DFT results

crystal & space group & system & theory & remark & result \\
\hline
Ag2HgGeS4 & I-42m & holes & HSE06 with spin–orbit coupling & - & Seebeck coefficient S at T = 900 K and doping concentration 1e+18 cm⁻³ 760 uV/K; Seebeck coefficient S at T = 900 K and doping concentration 1e+19 cm⁻³ 570 uV/K; Seebeck coefficient S at T = 900 K and doping concentration 1e+20 cm⁻³ 373 uV/K; Seebeck coefficient S at T = 900 K and doping concentration 1e+21 cm⁻³ 188 uV/K \\
hexagonal GaNaCs$_{2}$F$_{6}$ & - & n-type carriers & r2SCAN with spin–orbit coupling & - & Seebeck coefficient S at T = 900 K and doping concentration 1e+18 cm⁻³ -546 uV/K; Seebeck coefficient S at T = 900 K and doping concentration 1e+19 cm⁻³ -350 uV/K; Seebeck coefficient S at T = 900 K and doping concentration 1e+20 cm⁻³ -165 uV/K \\
monoclinic Cu$_{2}$Te$_{2}$Se$_{5}$ & C2/m & n-type carriers & r2SCAN with spin–orbit coupling & The undoped crystal's own electrons and holes change the coefficient by 10 μV/K or more up to 10²⁰ per cm³ at 300 K, up to 10²¹ at 600 K and up to 10²¹ at 900 K, and the second set's often at heavier doping and lower temperature too. Those values, of which some even have their sign reversed, hang on the overlap, and on giving electrons and holes the same relaxation time. r2SCAN can close a real gap & Seebeck coefficient S at T = 900 K and doping concentration 1e+18 cm⁻³ 12 uV/K; Seebeck coefficient S at T = 900 K and doping concentration 1e+19 cm⁻³ 11 uV/K; Seebeck coefficient S at T = 900 K and doping concentration 1e+20 cm⁻³ 5 uV/K; Seebeck coefficient S at T = 900 K and doping concentration 1e+21 cm⁻³ -42 uV/K \\
Ga2AlTe3 & C2/m & electrons & r2SCAN with spin–orbit coupling & - & Seebeck coefficient S at T = 900 K and doping concentration 1e+18 cm⁻³ -699 uV/K; Seebeck coefficient S at T = 900 K and doping concentration 1e+19 cm⁻³ -501 uV/K; Seebeck coefficient S at T = 900 K and doping concentration 1e+20 cm⁻³ -307 uV/K; Seebeck coefficient S at T = 900 K and doping concentration 1e+21 cm⁻³ -140 uV/K \\
monoclinic CdAg$_{4}$Ge$_{2}$S$_{7}$ & Cc & hole-type charge carriers & HSE06 with spin–orbit coupling & - & Seebeck coefficient S at T = 900 K and doping concentration 1e+18 cm⁻³ 729 uV/K; Seebeck coefficient S at T = 900 K and doping concentration 1e+19 cm⁻³ 531 uV/K; Seebeck coefficient S at T = 900 K and doping concentration 1e+20 cm⁻³ 333 uV/K; Seebeck coefficient S at T = 900 K and doping concentration 1e+21 cm⁻³ 142 uV/K \\
α-Zr$_{2}$N$_{2}$S & - & n-type carriers & r2SCAN with spin–orbit coupling & The undoped crystal's own electrons and holes change the coefficient by 10 μV/K or more up to 10¹⁸ per cm³ at 900 K, and the second set's often at heavier doping and lower temperature too. Those values hang on the gap, and on giving electrons and holes the same relaxation time. r2SCAN usually makes a gap too narrow. HSE06 gives these bands a gap of 1.42 eV & Seebeck coefficient S at T = 900 K and doping concentration 1e+18 cm⁻³ -550 uV/K; Seebeck coefficient S at T = 900 K and doping concentration 1e+19 cm⁻³ -402 uV/K; Seebeck coefficient S at T = 900 K and doping concentration 1e+20 cm⁻³ -212 uV/K; Seebeck coefficient S at T = 900 K and doping concentration 1e+21 cm⁻³ -69 uV/K \\
orthorhombic Zn$_{2}$MgS$_{3}$ & Imm2 & hole-type charge carriers & r2SCAN with spin–orbit coupling & - & Seebeck coefficient S at T = 900 K and doping concentration 1e+18 cm⁻³ 770 uV/K; Seebeck coefficient S at T = 900 K and doping concentration 1e+19 cm⁻³ 572 uV/K; Seebeck coefficient S at T = 900 K and doping concentration 1e+20 cm⁻³ 375 uV/K; Seebeck coefficient S at T = 900 K and doping concentration 1e+21 cm⁻³ 186 uV/K \\
monoclinic UCdPb$_{2}$O$_{6}$ & P2$_{1}$/c & n-type carriers & HSE06 with spin–orbit coupling & The electrons are so heavy that they may hop rather than move in bands, which the calculation assumes & Seebeck coefficient S at T = 900 K and doping concentration 1e+18 cm⁻³ -818 uV/K; Seebeck coefficient S at T = 900 K and doping concentration 1e+19 cm⁻³ -619 uV/K; Seebeck coefficient S at T = 900 K and doping concentration 1e+20 cm⁻³ -421 uV/K; Seebeck coefficient S at T = 900 K and doping concentration 1e+21 cm⁻³ -218 uV/K \\
Ba2GaTaO6 & Fm-3m & electrons & HSE06 with spin–orbit coupling & - & Seebeck coefficient S at T = 900 K and doping concentration 1e+18 cm⁻³ -797 uV/K; Seebeck coefficient S at T = 900 K and doping concentration 1e+19 cm⁻³ -599 uV/K; Seebeck coefficient S at T = 900 K and doping concentration 1e+20 cm⁻³ -402 uV/K; Seebeck coefficient S at T = 900 K and doping concentration 1e+21 cm⁻³ -212 uV/K \\
BaPt(SO4)2 & C2/m & holes & r2SCAN with spin–orbit coupling & The holes are so heavy that they may hop rather than move in bands, which the calculation assumes & Seebeck coefficient S at T = 900 K and doping concentration 1e+18 cm⁻³ 802 uV/K; Seebeck coefficient S at T = 900 K and doping concentration 1e+19 cm⁻³ 603 uV/K; Seebeck coefficient S at T = 900 K and doping concentration 1e+20 cm⁻³ 405 uV/K; Seebeck coefficient S at T = 900 K and doping concentration 1e+21 cm⁻³ 203 uV/K \\
triclinic Hf$_{3}$Y$_{4}$O$_{12}$ & P$\bar{1}$ & hole-type charge carriers & r2SCAN with spin–orbit coupling & The holes are so heavy that they may hop rather than move in bands, which the calculation assumes & Seebeck coefficient S at T = 900 K and doping concentration 1e+18 cm⁻³ 859 uV/K; Seebeck coefficient S at T = 900 K and doping concentration 1e+19 cm⁻³ 661 uV/K; Seebeck coefficient S at T = 900 K and doping concentration 1e+20 cm⁻³ 462 uV/K; Seebeck coefficient S at T = 900 K and doping concentration 1e+21 cm⁻³ 265 uV/K \\
ilmenite-type SnTiO$_{3}$ & R$\bar{3}$ & n-type carriers & r2SCAN with spin–orbit coupling & The undoped crystal's own electrons and holes change the coefficient by 10 μV/K or more up to 10¹⁸ per cm³ at 900 K, and the second set's often at heavier doping and lower temperature too. Those values hang on the gap, and on giving electrons and holes the same relaxation time. r2SCAN usually makes a gap too narrow. HSE06 gives these bands a gap of 1.88 eV & Seebeck coefficient S at T = 900 K and doping concentration 1e+18 cm⁻³ -695 uV/K; Seebeck coefficient S at T = 900 K and doping concentration 1e+19 cm⁻³ -624 uV/K; Seebeck coefficient S at T = 900 K and doping concentration 1e+20 cm⁻³ -427 uV/K; Seebeck coefficient S at T = 900 K and doping concentration 1e+21 cm⁻³ -228 uV/K \\
Cd8Te7Se & F-43m & electrons & r2SCAN with spin–orbit coupling & - & Seebeck coefficient S at T = 900 K and doping concentration 1e+18 cm⁻³ -343 uV/K; Seebeck coefficient S at T = 900 K and doping concentration 1e+19 cm⁻³ -173 uV/K; Seebeck coefficient S at T = 900 K and doping concentration 1e+20 cm⁻³ -65 uV/K \\
monoclinic BeLiN & P2$_{1}$/c & hole-type charge carriers & r2SCAN with spin–orbit coupling & - & Seebeck coefficient S at T = 900 K and doping concentration 1e+18 cm⁻³ 789 uV/K; Seebeck coefficient S at T = 900 K and doping concentration 1e+19 cm⁻³ 591 uV/K; Seebeck coefficient S at T = 900 K and doping concentration 1e+20 cm⁻³ 393 uV/K; Seebeck coefficient S at T = 900 K and doping concentration 1e+21 cm⁻³ 204 uV/K \\
monoclinic InZnGeAs$_{3}$ & Cm & n-type carriers & HSE06 with spin–orbit coupling & - & Seebeck coefficient S at T = 900 K and doping concentration 1e+18 cm⁻³ -166 uV/K; Seebeck coefficient S at T = 900 K and doping concentration 1e+19 cm⁻³ -247 uV/K; Seebeck coefficient S at T = 900 K and doping concentration 1e+20 cm⁻³ -154 uV/K \\
Cu2HgSiTeS3 & Cm & holes & r2SCAN with spin–orbit coupling & The undoped crystal's own electrons and holes change the coefficient by 10 μV/K or more up to 10¹⁸ per cm³ at 600 K and up to 10¹⁹ at 900 K, and the second set's often at heavier doping and lower temperature too. Those values, of which some even have their sign reversed, hang on the gap, and on giving electrons and holes the same relaxation time. r2SCAN usually makes a gap too narrow. HSE06 gives these bands a gap of 1.21 eV & Seebeck coefficient S at T = 900 K and doping concentration 1e+18 cm⁻³ -165 uV/K; Seebeck coefficient S at T = 900 K and doping concentration 1e+19 cm⁻³ 156 uV/K; Seebeck coefficient S at T = 900 K and doping concentration 1e+20 cm⁻³ 351 uV/K; Seebeck coefficient S at T = 900 K and doping concentration 1e+21 cm⁻³ 174 uV/K \\
orthorhombic SnSr$_{2}$O$_{4}$ & Cmce & hole-type charge carriers & r2SCAN with spin–orbit coupling & The holes are so heavy that they may hop rather than move in bands, which the calculation assumes & Seebeck coefficient S at T = 900 K and doping concentration 1e+18 cm⁻³ 897 uV/K; Seebeck coefficient S at T = 900 K and doping concentration 1e+19 cm⁻³ 698 uV/K; Seebeck coefficient S at T = 900 K and doping concentration 1e+20 cm⁻³ 500 uV/K; Seebeck coefficient S at T = 900 K and doping concentration 1e+21 cm⁻³ 303 uV/K \\
rhombohedral HoLiS$_{2}$ & R$\bar{3}$m & hole-type charge carriers & HSE06 & - & Seebeck coefficient S at T = 900 K and doping concentration 1e+18 cm⁻³ 714 uV/K; Seebeck coefficient S at T = 900 K and doping concentration 1e+19 cm⁻³ 516 uV/K; Seebeck coefficient S at T = 900 K and doping concentration 1e+20 cm⁻³ 320 uV/K; Seebeck coefficient S at T = 900 K and doping concentration 1e+21 cm⁻³ 151 uV/K \\
monoclinic AgGeF$_{5}$ & C2/c & n-type carriers & r2SCAN with spin–orbit coupling & - & Seebeck coefficient S at T = 900 K and doping concentration 1e+18 cm⁻³ -560 uV/K; Seebeck coefficient S at T = 900 K and doping concentration 1e+19 cm⁻³ -363 uV/K; Seebeck coefficient S at T = 900 K and doping concentration 1e+20 cm⁻³ -177 uV/K \\
cubic HgMg$_{3}$Se$_{4}$ & P$\bar{4}$3m & n-type carriers & HSE06 with spin–orbit coupling & - & Seebeck coefficient S at T = 900 K and doping concentration 1e+18 cm⁻³ -416 uV/K; Seebeck coefficient S at T = 900 K and doping concentration 1e+19 cm⁻³ -226 uV/K; Seebeck coefficient S at T = 900 K and doping concentration 1e+20 cm⁻³ -88 uV/K \\
monoclinic Ba$_{3}$B$_{6}$O$_{11}$F$_{2}$ & P2$_{1}$ & hole-type charge carriers & HSE06 with spin–orbit coupling & The holes are so heavy that they may hop rather than move in bands, which the calculation assumes & Seebeck coefficient S at T = 900 K and doping concentration 1e+18 cm⁻³ 775 uV/K; Seebeck coefficient S at T = 900 K and doping concentration 1e+19 cm⁻³ 576 uV/K; Seebeck coefficient S at T = 900 K and doping concentration 1e+20 cm⁻³ 377 uV/K; Seebeck coefficient S at T = 900 K and doping concentration 1e+21 cm⁻³ 172 uV/K \\
orthorhombic PbGaO$_{4}$B & Pnma & hole-type charge carriers & HSE06 with spin–orbit coupling & - & Seebeck coefficient S at T = 900 K and doping concentration 1e+18 cm⁻³ 734 uV/K; Seebeck coefficient S at T = 900 K and doping concentration 1e+19 cm⁻³ 536 uV/K; Seebeck coefficient S at T = 900 K and doping concentration 1e+20 cm⁻³ 338 uV/K; Seebeck coefficient S at T = 900 K and doping concentration 1e+21 cm⁻³ 148 uV/K \\
trigonal TaCoTe$_{2}$ & P3m1 & n-type carriers & HSE06 with spin–orbit coupling & - & Seebeck coefficient S at T = 900 K and doping concentration 1e+18 cm⁻³ 41 uV/K; Seebeck coefficient S at T = 900 K and doping concentration 1e+19 cm⁻³ -336 uV/K; Seebeck coefficient S at T = 900 K and doping concentration 1e+20 cm⁻³ -406 uV/K; Seebeck coefficient S at T = 900 K and doping concentration 1e+21 cm⁻³ -215 uV/K \\
monoclinic BeCdTe$_{2}$ & Cm & hole-type charge carriers & r2SCAN with spin–orbit coupling & - & Seebeck coefficient S at T = 900 K and doping concentration 1e+18 cm⁻³ 584 uV/K; Seebeck coefficient S at T = 900 K and doping concentration 1e+19 cm⁻³ 389 uV/K; Seebeck coefficient S at T = 900 K and doping concentration 1e+20 cm⁻³ 213 uV/K; Seebeck coefficient S at T = 900 K and doping concentration 1e+21 cm⁻³ 89 uV/K \\